Calculated properties

Crystal & Space group & Case & Theory & Remark & Result \\
\hline
h-boron nitride & - & hydrogen in an interstitial position next to the nitrogen vacancy ($\mathrm{H_{i}}$–$\mathrm{V_{N}}$), at the measured lattice, charge +1, spin 1/2, about Cs symmetry, nucleus: B with 3 N at 1.43 to 1.47 Å, 2.43 Å from the atom with the most spin, mean of 2 alike & r²SCAN on HSE06 geometries & this charge is never the stable one & quadrupole coupling eQVzz/h of ¹¹B 3.66 MHz; net spin on the atom (in its Voronoi cell) 0.011 electrons \\
ZrO$_2$:Ga,F (P21/c monoclinic) with 3.12% cation-site Ga and 1.56% anion-site F & - & fully relaxed Zr$_{31}$GaO$_{63}$F supercell, one special quasi-random structure & r2SCAN meta-GGA & - & mean static permittivity (at fixed strain) 19.8; lowest principal static permittivity (at fixed strain) 16.4; middle principal static permittivity (at fixed strain) 20.8; highest principal static permittivity (at fixed strain) 22.1 \\
gas-phase dissociative ionization e⁻ + Te(OMe)2 → Te(OMe) + OCH3⁺ (rearranged) + 2 e⁻ & - & - & CCSD(T)//ωB97X-D3(BJ) & not checked against measurements & thermochemical threshold energy at 0 K 9.60 eV \\
clean Si(001)-(2×1) apart from the reaction site & - & reaction SiH3* → SiH2* + H* (decomposition of an adsorbed fragment; the group's H moves to a surface Si atom that is three or more bonds from its site, and its Si atom bonds to a surface Si atom that is two bonds from its site) at the two atoms of one dimer (Si-SiH3 and Si-H), surface supercell of 2.36 nm² & transition-state theory on RPBE//r²SCAN+rVV10 & r2SCAN+rVV10 missed its lab check on barriers; a bare dimer is flat rather than buckled in some state; a spin crossing wasn't calculated & log10 of the rate constant of crossing the barrier in s⁻¹ (400 °C) 3.9; log10 of the rate constant of crossing the barrier in s⁻¹ (600 °C) 5.9; log10 of the rate constant of crossing the barrier in s⁻¹ (800 °C) 7.1; log10 of the rate constant of crossing the barrier in s⁻¹ (1000 °C) 8.0 \\
H interstitial in amorphous In-Ga-Zn-O (In:Ga:Zn = 3:1:2) & - & structure 3, 168 atoms per cell, E$_F$ = E$_C$, μ = ½E(H$_2$) & HSE06 hybrid DFT & a learned potential made the glass; not checked against measurements; the trap may ionise in a larger cell & formation energy at the most stable site (charge -1, as a hydroxyl beside two trapped electrons) 0.26 eV \\
TiAl$_3$ (titanium trialuminide) & I4/mmm & boron trapped by the aluminum vacancy, minimum-energy Al position, B coordination: 4 Ti + 8 Al & r2SCAN meta-GGA & - & shortest B-Ti distance 2.48 Å; shortest B-Al distance 2.87 Å; distance of B from the nearest ideal Al site (a vacated one) 0.00 Å \\
V_Ga in free-standing monolayer GaSe & - & - & dielectric-dependent range-separated hybrid r²SCAN & such values missed their lab check & transition level above valence band (-1/-2) 3.53 eV; transition level below conduction band (-1/-2) 0.21 eV; transition level relative to the vacuum level (-1/-2) -3.26 eV \\
ordered Hf$_{0.5}$Zr$_{0.5}$O$_2$ & Cmmm & sodium substituting for hafnium ($\mathrm{Na_{Hf}}$) & r²SCAN with HSE06 band edges & a further charge may be stable & highest stable charge 0.00 e; lowest stable charge -3 e \\
SiO$_2$(101) surface (α-cristobalite) bearing 4.9 OH/nm² as single silanols & - & reaction O-SiMe3* + Hf(NEtMe)4 → O-Hf(NEtMe)3* + SiMe3(NEtMe) (inhibitor's displacement; following O-H* + SiMe3(NMe2) → O-SiMe3* + HNMe2; the grafted Si is bonded to one O of the surface), surface supercell of 1.63 nm² & ωB97M-V//r²SCAN+rVV10 & not checked against measurements & adsorption energy before reaction (negative if bound) -1.17 eV; reaction energy (from the separated reactants to the separated products, at the best site found) -1.08 eV \\
monoclinic zirconia & - & tellurium substituting for oxygen ($\mathrm{Te_{O}}$), on O bonded to 3 Zr at 2.09 Å on average, magnetization 0 μB per cell at charge +2 and 1 μB per cell at charge +1, not the lowest-energy form at charge +1 & r2SCAN meta-GGA & it has rearranged away from the named sites; one charge is never the lowest (negative U) & mass-weighted displacement ΔQ between the charge states (+2/+1) 4.33 amu^½ Å; largest displacement of an atom between the charge states (+2/+1) 0.38 Å \\
NaTaO$_3$ with the perovskite structure & - & (001) epilayer, 0% equibiaxial strain, Pnma & r²SCAN+rVV10 & not checked against measurements & mean bond length of Na 2.516 Å; shortest bond of Na 2.356 Å; effective coordination number of Na 7.7; largest displacement of Na from its ideal site 0.17 Å; mean bond length of Ta 1.979 Å; shortest bond of Ta 1.978 Å \\
the aqueous reaction H2O + Y(OH)2(OHf(OH)3)(H2O) → Hf(OH)4 + Y(OH)3(H2O) & - & undissociated molecules at 1 mol/L in pure water, no explicit solvent & PBE0-D3(BJ)/SMD//B3LYP-D4 & checked against only a few measurements & Gibbs energy of reaction at 25 °C 15.0 kJ/mol \\
one potassium atom on an unsupported 1T-ZrS$_2$ monolayer with two sulfur vacancies, one on each side, at the closest possible distance & - & as adsorbed, periodic sheet model with 46 atoms & r²SCAN+rVV10 & the spin state depends on the k-mesh & highest filled level relative to the vacuum (on the atom's side) -4.15 eV; lowest empty level relative to the vacuum (on the atom's side) -4.02 eV \\
gaseous Ga(acac)2 & - & name: bis(acetylacetonato)gallium & B2GP-PLYP-D3(BJ)//ωB97X-D3(BJ) & not checked against measurements; spin-contaminated & vertical electron affinity 0.56 eV \\
gaseous Al(CF3)Cl2 & - & name: dichloro(trifluoromethyl)aluminium & PBE0-D3(BJ)//ωB97X-D3(BJ) & - & vertical ionization energy 11.47 eV; adiabatic ionization energy 10.34 eV \\
the reaction MoHCp2* → MoCp2* + H* on Mo/Si-terminated tetragonal MoSi2(110) & - & - & optB88-vdW//rev-vdW-DF2 & this method puts whole depositions too far uphill & reaction energy (each species adsorbed separately) 0.07 eV \\